Calculated properties

We ran a mean-field microkinetic model on r2SCAN+rVV10//rev-vdW-DF2 (worse than guessing on published processes) on thermal atomic layer deposition of Ni on Ni(111) using Ni(tmeda)Cl2 followed by B2H6 (doses: 10 Pa for 2 s then 100 Pa for 10 s, with 5 s purges, tmeda: tetramethylethylenediamine) (remark: this model missed its lab check; the model has no sink for the precursor's carbon, so any that stays limits growth; the precursor may be bound too weakly, as this method favours another spin; saturation is unsure, as dense layers rebuild the surface; no growth of Ni, with solid B13C2 favoured; that may be false, as this functional puts deposition too far uphill; not yet steady) and found that its net Ni deposition per ALD cycle at 200 °C is 0.00 atoms/nm².
When thermal ALD of NiSi on Ni/Si-terminated NiSi(111) from Ni(dmap)2, then SiHCl3, then H2 (doses: 10 Pa for 2 s then 100 Pa for 10 s then 100 Pa for 10 s, with 5 s purges, dmap: 1-dimethylamino-2-propoxide) is calculated with a mean-field microkinetic model on r2SCAN+rVV10//rev-vdW-DF2 (worse than guessing on published processes) (remark: this model missed its lab check; the precursor already loosens a ligand as it lands; the model has no sink for the precursor's carbon, so any that stays limits growth; saturation is unsure, as dense layers rebuild the surface; self-limited growth, off the film's composition, with solid SiO2 favoured), the net Ni deposition per ALD cycle at 300 °C is 0.94 atoms/nm² and the net Si deposition per ALD cycle at 300 °C is 0.0099 atoms/nm².